DFT results

PBEsol run on Mg3Ru2Ga3 (space group #189), neutral Ga antisite on the Mg site, 24-atom cell, from the pure elements finished: formation enthalpy = -0.12 eV
r2SCAN run on MnBi2GeS6 (space group #146), neutral Mn antisite on the Bi site (site 2 of 2), 30-atom cell, from the pure elements (remark: not the ground state; doubtful: the cells may differ in a second way, such as a distortion that only some of them made, so their differences needn't come from the stated change) finished: formation enthalpy = -0.93 eV
r²SCAN+D3(BJ) run on Mo3VS6Se2 (space group #8), neutral Se-site vacancy (site 2 of 2), 24-atom cell, from the pure elements finished: formation enthalpy = 3.00 eV
PBEsol run on Pb5SSe2Te2 (space group Immm), neutral Se vacancy, 30-atom cell, from the pure elements (remark: doubtful: a reported test of magnetic order or of stability may not show what is said of it) finished: formation enthalpy = 2.19 eV
SevenNet-l3i5 (machine-learned potential) run on Y4Zn3Al (space group Pmmm), neutral Al vacancy, 32-atom cell, from the pure elements finished: formation enthalpy = 1.23 eV
r²SCAN+D4 run on LiTlCl4 (space group #12), neutral Li interstitial, 36-atom cell, from the pure elements (remark: doubtful: it includes the strain energy of another functional's geometry) finished: formation enthalpy = -2.58 eV
r²SCAN+SOC run on ZrNb2C3 (space group #71), neutral interstitial N, 30-atom cell, from the pure elements (remark: doubtful: it includes the strain energy of another functional's geometry) finished: formation enthalpy = 3.05 eV
PET-OMat-S (machine-learned potential) run on Ca3Ag2Al9 (space group #12), neutral Ca-site vacancy (12-fold site), 28-atom cell, from the pure elements finished: formation enthalpy = 2.39 eV